- Tl2CoCl4 (space group P21/m): r2SCAN+U+rVV10 electron DOS effective mass 11 m0, CB effective density of states at room temperature 9.4e+20 cm^-3, gap to the next-higher conduction band in the same spin channel 0.01 eV, effective mass of holes 4.0 m0, hole density-of-states effective mass 5.0 m0, effective density of states in the valence band at room temperature 2.8e+20 cm^-3
- Nb2Ir2Au (space group P4/mbm): r²SCAN ratio of absorption cross-section to particle volume for a small sphere suspended in water at wavelengths of 400 to 700 nm 9.7 μm²/μm³, ratio of absorption cross-section to particle volume for a small sphere suspended in water at wavelengths of 700 to 1350 nm 5.2 μm²/μm³
- SrAg2AuIn (space group Imm2): r²SCAN bare conduction-electron plasma energy E_p 5.39 eV, lowest of the three principal unscreened plasma energies 4.76 eV, lowest bulk plasmon energy 7.31 eV, plasmonic quality factor −ε_1/ε_2 at 633 nm 1.5, solar absorptivity of the opaque material 26 %, luminous transmittance of a 10 nm thick film 38 %
- Zr6Fe7Al16 (space group Fm-3m): r²SCAN DOS at E_F 0.48 per eV per atom
- Y2IrGe (space group P21/m): r²SCAN real part ε_1 of the complex permittivity for 633 nm light -0.79, imaginary part of the dielectric function at 633 nm 15
- In2Pa2S5 (space group Cmce): r2SCAN+rVV10 DOS at E_F 0.20 per eV per atom
- CaGa2SnO6 (space group R-3), 119Sn Mössbauer spectrum: r²SCAN isomer shift at Sn nuclei (CaSnO3 or SnO2 standard) 0.21 mm/s, QS(Sn) -0.60 mm/s, electric field gradient V_zz at Sn 7.19 ×10²¹ V/m², EFG asymmetry parameter η at the Sn site 0.00
- Ni8Pt2Ge (space group C2/m): r²SCAN electric field gradient V_zz at Ge -1.19 ×10²¹ V/m², EFG asymmetry parameter η at the Ge site 0.11, modulus of the germanium nuclear quadrupole coupling e²Qq/h 5.65 MHz, highest ν_NQR(Ge) 0.940 MHz
- CuAu2Zn4 (space group R-3m): r²SCAN ratio of absorption cross-section to particle volume for a small sphere suspended in water at wavelengths of 400 to 700 nm 26 μm²/μm³, ratio of absorption cross-section to particle volume for a small sphere suspended in water at wavelengths of 700 to 1350 nm 1.5 μm²/μm³
- CaAcZn2 (space group Fm-3m): r²SCAN plasma frequency 4.76 eV, rms electron group velocity at E_F 6.16 ×10⁵ m/s, bulk resistivity × electron mean free path 14.2 ×10⁻¹⁶ Ω m²
- CaTcIrSi2 (space group I-4m2): r²SCAN product of resistivity and electron mean free path along the least favourable axis 97.1 ×10⁻¹⁶ Ω m²
- LaCuIn4 (space group Cmcm): r²SCAN mean Bader basin volume V_Bader of La 24.6 Å3, mean Bader basin volume V_Bader of Cu 16.9 Å3, mean Bader basin volume V_Bader of In 25.2 Å3
- Mn5Ga3 (space group Cmmm): r²SCAN mean Bader basin volume V_Bader of Mn 13.0 Å3, mean Bader basin volume V_Bader of Ga 16.0 Å3
- CsRb2Cu2Cl6 (space group C2/m): r2SCAN+U+rVV10 μ_0M 0.033 T, spin polarisation at the Fermi level -100 %
- quadruple perovskite CaCu3Fe4O12 (space group Im-3): r2SCAN+U net magnetization 0.45 μB per atom
- In3GaSn2 (space group Cmmm): r²SCAN average Bader charge of In 0.15 e, average Bader charge of Ga -0.15 e, average Bader charge of Sn -0.15 e
- TiCoCuGa (space group F-43m): r²SCAN second-order elastic constant C11 208 GPa, second-order elastic constant C12 131 GPa, second-order elastic constant C44 115 GPa
- Sc6FeCu5 (space group Immm): r²SCAN formation energy -0.20 eV per atom
- TlTcF6 (space group R-3m): HSE06 calculated VBM–CBM gap 1.82 eV
- Bi2NiSnO6 (space group P21/c): r2SCAN+U electron occupation of the 5s subshell per tin atom 0.6, VBM-referenced center of mass of the occupied Sn 5s partial DOS -6.98 eV, electron occupation of the 5p subshell per tin atom 0.9, VBM-referenced center of mass of the occupied Sn 5p partial DOS -4.58 eV, electron occupation of the 2p subshell per oxygen atom 5.1, VBM-referenced center of mass of the occupied O 2p partial DOS -2.85 eV
- SrAu2In2 (space group I4/mmm): r²SCAN reflectance at 450 nm 50 %, reflectance at 550 nm 68 %, reflectance at 633 nm 70 %, reflectance at 650 nm 69 %
- NbV6W5 (space group Immm): r²SCAN interband ε_2 at 3 eV 21, interband ε_2 at 5 eV 23
- Sc2AgSn (space group Fm-3m): r²SCAN μ_0M 0.16 T, spin polarisation at the Fermi level 20 %
- ScZrCu4Al2 (space group P4/mmm): r²SCAN second-order elastic constant C11 222 GPa, second-order elastic constant C12 62.4 GPa, second-order elastic constant C13 105 GPa, second-order elastic constant C33 180 GPa, second-order elastic constant C44 80.3 GPa, second-order elastic constant C66 38.9 GPa